LAK predicts that zinc replacing germanium (Zn_Ge) in L12 Fe3Ge (with 25% zinc) has a density of states within about 0.4 eV of the Fermi level of 0.433 states/eV per atom, a spin polarisation near the Fermi level of -27.95 %, a net spin moment of the cell of 30.85 μB and a largest spin moment on one atom of 2.731 μB. SCAN+rVV10 predicts that a neutral Sc-on-Ni antisite in MgScNi4 (F-43m) (24-atom cell) has a density of states within about 0.4 eV of the Fermi level of 0.670 states/eV per atom. r²SCAN predicts that Th3P4-type As4Np3 has a density of states within about 0.4 eV of the Fermi level of 0.811 states/eV per atom, a spin polarisation near the Fermi level of 70.21 % and a largest spin moment on one atom of 3.244 μB. As measured, it has an ordered moment of 1.74 μB (Th3P4 type, for Np). MS1 gives MnFeNi6 (P4/mmm) a density of states within about 0.4 eV of the Fermi level of 0.514 states/eV per atom, a spin polarisation near the Fermi level of -30.16 % and a largest spin moment on one atom of 3.547 μB. GGA-PBEsol predicts that B2NbNi (Pnma, no. 62) has a density of states within about 0.4 eV of the Fermi level of 0.381 states/eV per atom. r²SCAN gives La3O3Sn (P-1, no. 2) (remark: doubtful) a density of states within about 0.4 eV of the Fermi level of 0.208 states/eV per atom. MGGAC predicts that Ge substituting for Sn (next to 4 Sn) in SiSn (I-4m2) (20% Ge) has a density of states within about 0.4 eV of the Fermi level of 0.011 states/eV per atom. vdW-DF-C09 predicts that Sb substituting for Sn in SnGe3 (I-42d) (1 in 8) has a density of states within about 0.4 eV of the Fermi level of 0.130 states/eV per atom. LDA predicts that CoIr7 (Fm-3m, no. 225) has a density of states within about 0.4 eV of the Fermi level of 1.215 states/eV per atom and a largest spin moment on one atom of 0.005 μB. GGA-PBEsol gives platinum replacing gold (Pt_Au) in Al2AuZr2 (P4/mbm, no. 127) (1 out of 8) a density of states within about 0.4 eV of the Fermi level of 0.433 states/eV per atom. r²SCAN gives osmium replacing iron (Os_Fe) (next to 8 Al) in ordered FeGa0.25Al0.75 (Pmmm, no. 47) (1 out of 16) (remark: doubtful) a density of states within about 0.4 eV of the Fermi level of 0.734 states/eV per atom, a spin polarisation near the Fermi level of -42.93 %, a net spin moment of the cell of 12.96 μB and a largest spin moment on one atom of 2.042 μB. LDA predicts that silicon replacing gallium (Si_Ga) (site 2 of 3) in Ba2Ga4Pd3Pt (C222, no. 21) (1 out of 12) has a density of states within about 0.4 eV of the Fermi level of 0.520 states/eV per atom.